First-principles data

| formula | space group | case | method | remark | result |
|---|---|---|---|---|---|
| HfZrO4 | Pc | N_O-W_Hf associate, alloy with ordered site occupancies, energetically preferred defect structure taken separately for each charge | HSE06 | it may have changed its form; not checked against measurements | formation energy at +2% (001) biaxial strain relative to the unstrained crystal, charge state +1, Fermi level at the valence band maximum -97 meV |
| gaseous LaH(NMe2)2⁺ | - | doublet, cation of: bis(dimethylamido)hydridolanthanum | ωB97X-D3(BJ) | - | ZPE correction 4.534 eV |
| zinc blende AlN with Be on 25% of the cation sites and Ti on 25% of the cation sites | - | stress-free, one quasi-random Al24Be12Ti12N48 cell | r2SCAN+rVV10 | - | ECN(N) 3.9; mean bond length around N 1.876 Å |
| Si | - | Bi_Si-Pt_Si associate, ground-state structure at each charge state q | HSE06 | the spin is unsure | (+1/0) defect level above the top of the valence band 0.53 eV; pressure derivative of the (+1/0) level position above the valence-band maximum 0 meV/GPa; ∂(E_CBM − ε(+1/0))/∂P -18 meV/GPa |
| the reaction Al(C2H5)F* → Al(C2H5)* + F* on Al-terminated Ni2Al3(10-11) | - | - | harmonic transition-state theory on rev-vdW-DF2 | this method missed its lab check on barriers | log10 k_fwd (s⁻¹) at 200 °C 11.0; log10 k_fwd (s⁻¹) at 300 °C 11.3; log10 k_fwd (s⁻¹) at 400 °C 11.5; log10 of the reverse rate constant in s⁻¹ at 300 °C, per site at unit coverages 8.8 |
| hydroxylated monoclinic HfO2(-111), with 2.3 terminal OH and 2.3 bridging OH per nm² | - | surface Hf atom (bonded to 6 O and H; 1.7 Å below the adsorbate-free surface's top heavy atom) beside intact adsorbed Hf(NEt2)4, coverage 0.57 per nm² | r2SCAN+rVV10 | at best metastable, as a reacted form is lower | Hf-O bond length (min) 2.01 Å; largest bond length d(Hf–O) 2.23 Å; hafnium–hydrogen bond length 2.34 Å |
| ZnSe | - | As_Se, ground-state structure at each charge state q | HSE06 | the spin is unsure; not checked against measurements | change in charged-state formation energy at E_F = VBM, q = +1, hydrostatic ΔV/V = -1.5% 114 meV; change in charged-state formation energy at E_F = VBM, q = +1, hydrostatic ΔV/V = +1.5% -118 meV; change in defect formation energy at -2% biaxial strain in the (001) plane, most favorable orientation, charge state +1, Fermi level at the VBM 17 meV; change in defect formation energy at +2% biaxial strain in the (001) plane, most favorable orientation, charge state +1, Fermi level at the VBM -117 meV; change in defect formation energy at -1% strain under uniaxial stress along [110] for charge state +1, most favorable orientation, Fermi level at the VBM 4 meV; change in defect formation energy at +1% strain under uniaxial stress along [110] for charge state +1, most favorable orientation, Fermi level at the VBM -31 meV |
| beta-Si3N4 | - | Hf_Si, charge -2, defect conc. 1E20 cm-3, w/o free-carrier scattering | HSE06 (partly with r2SCAN force constants) + T-matrix and Boltzmann transport | the same calculation in r2SCAN missed its lab check on dopants that give free carriers; the defect's scattering is probably a little low; this method makes the pure crystal's conductivity far too high | average defect scattering rate of 2 THz phonons from the force-constant difference alone 1.6 ns⁻¹; average defect scattering rate of 3 THz phonons from the force-constant difference alone 34 ns⁻¹; average defect scattering rate of 4 THz phonons from the force-constant difference alone 57 ns⁻¹; average defect scattering rate of 6 THz phonons from the force-constant difference alone 250 ns⁻¹; average defect scattering rate of 8 THz phonons from the force-constant difference alone 200 ns⁻¹; average defect scattering rate of 12 THz phonons from the force-constant difference alone 180 ns⁻¹ |
| reaction Al(CH3)(Cp)* → Al(Cp)* + CH3* on Al/Ru-terminated RuAl(110) | - | - | rev-vdW-DF2 | this method missed its lab check; an adsorbate's ring lies on the surface, and has nearly left its metal | activation energy from the adsorbed reactant 0.51 eV |
| amorphous InZnO_x (In/Zn = 2/1) | - | In atom (with a share of the trapped electrons; neighbours O at 2.14, 2.16, 2.21 and 2.62 Å; nearest metal Zn at 2.65 Å; 3.39 Å from the defect) at interstitial H (charge -1; as a hydroxyl; nearest metals Zn at 2.4 Å, Zn at 2.6 Å, In at 2.7 Å, In at 2.8 Å and In at 2.8 Å) | r2SCAN | a learned potential made the glass; it may ionize in a larger cell; metals trap two of the electrons, and in HSE06 such forms are almost never as stable as charge +1 | number of s electrons gained within the atom's sphere on introducing the defect 0.20 |
| 3C-SiC | F-43m | Mo_Si, total spin moment of 0 μB in the +2 charge state and 1 μB in the +1 charge state | HSE06 | - | ΔQ (+2/+1) 0.58 amu^½ Å; largest shift in atomic position between the relaxed +2 and +1 charge states 0.05 Å |
| cubic GaAs | F-43m | F interstitial at the Ga core of the perfect 60° dislocation, Burgers vector 1/2⟨110⟩, line along ⟨110⟩, glide plane (111), core structure: glide set, with a 5/7 ring and a single period, one defect per 16.0 Å of line | r2SCAN | not checked against measurements; includes the potential of a charged line, which depends on the cell | core-site defect level (0/-1) above bulk E_v 0.27 eV |
| MoCl5(g) + (9/2) SiH3N(CH3)2(g) ⟶ MoSi2(s) + (9/2) CH3NCH2(g) + (5/2) SiCl2(g) + 9 H2(g) | - | - | ωB97M(2) with measured sublimation enthalpies and rev-vdW-DF2's formation energy of the solid | the same calculation in ωB97M-V missed its lab check | ΔH_rxn(298 K) 3.84 eV |
| (101)-oriented alpha-cristobalite SiO2 with 4.9 Q3 Si-OH surface sites per nm² | - | band of the O-H stretch of OH bonded to Si (the higher in wavenumber of 2 such; one mode per cell) at the reacting site after the step Zn-O-H* + HfCl4 → Zn-O-HfCl3* + HCl (earlier: ZnMe2 binds at O-H and loses Me as CH4, then H2O replaces the grafted group's Me with OH, releasing CH4), lateral cell size 1.6 nm² | PBEsol | the product may have lower forms | average bond length for the stretching mode 0.971 Å |
| Cl loss from SiCl3OH* to give SiCl2OH* and Cl* on the Si-terminated (110) facet of Mo3Si already carrying 11.8 O adatoms per nm² | - | simulation cell of 1.35 nm² in the surface plane | harmonic transition-state theory on r2SCAN+rVV10//rev-vdW-DF2 | the same calculation in rev-vdW-DF2 missed its lab check on clean surfaces' barriers; the surface itself rearranges; the layer rearranges into a lower form than its reference; the layer has a lower arrangement that the search missed | log10 of the reverse rate constant in s⁻¹ at 300 °C, per site at unit coverages 1.3 |
| uncovered (111) face of iridium | - | band of the rock of CH3 bonded to Si (mixed with the antisymmetric Si-C stretch of CH3 bonded to Si; the 2nd highest in wavenumber of 3 such; 2 modes per cell) at the reacting site before the step SiMe3* → SiMe2* + Me* (earlier: SiMe3(NMe2) dissociates at its bond to NMe2), lateral cell size 1.0 nm² | rev-vdW-DF2 | not checked against measurements | out-of-plane IR intensity per cell 0.1 km/mol |